Calculations on a (021)-oriented Al7BN8 surface (space group Cm) (N-terminated, with Al4N3 beneath, from the bulk band edges) with HSE06 hybrid DFT yield an electron affinity of 0.6 eV.
Calculations on a (100)-oriented half-Heusler ZrRhBi surface (terminated by a half layer of Rh, with ZrBi beneath, from the bulk band edges) with HSE06 hybrid DFT yield an electron affinity of 2.9 eV.
Calculations on the (061) surface of Cs3AlGe2O7 (space group C2/c) (ending in half a plane of O over AlO (out of CsAlGe2O2), Cs, CsGe2O (out of CsAlGe2O2), half a plane of O and CsO, from the bulk band edges) with r2SCAN meta-GGA yield an electron affinity of 1.3 eV.
Calculations on a (10-11)-oriented C40 chromium disilicide surface (space group P6222) (terminated by 2 Si, with Si beneath, from the bulk band edges) with r2SCAN meta-GGA yield an electron affinity of 4.3 eV.
With r2SCAN+rVV10, we obtain for a (010)-oriented C26H36Cd2N2S6 surface (space group P-1) (terminated by 2 H, with H beneath, from the bulk band edges) an electron affinity of 1.5 eV.
With r2SCAN+rVV10, we obtain for the (001) surface of CuZn2GaTe4 (space group I-42m) (ending in half a plane of Zn over 2 Te, from the bulk band edges) an electron affinity of 3.6 eV.
Calculations on a (110)-oriented stannite CuZn2InSe4 surface (Se-terminated, with 2 Zn beneath, from the bulk band edges) with r2SCAN meta-GGA yield an electron affinity of 4.7 eV.
Calculations on a (001)-oriented Sr3Sc2O6 surface (space group I4/mmm) (O-terminated, with Sr beneath, from the bulk band edges) with r2SCAN meta-GGA yield an electron affinity of 1.6 eV.